Calculated properties

Task: estimate the PBEsol ΔSCF on r2SCAN+rVV10 geometries result for a Si atom (in C3H9O4Si; bonded to 2 O and C, and to O of the surface) of the adsorbed product of the step O-SiMe2(OMe)* + O3 → O-SiMe(OMe)(OOOMe)* (earlier: SiMe2(OMe)2 binds at O-H and loses OMe as MeOH) on α-cristobalite SiO₂(101) surface with 4.9 single silanol groups per nm² (at a coverage of 0.61/nm²) (remark: its lab check passed, but had no case like this; the product may have lower forms).
Answer: Si 2p3/2 binding energy (referenced to the vacuum level of the adsorbate-free surface, calibrated to one measured line) 107.96 eV and Si 2p3/2 BE shift from the substrate signal -0.44 eV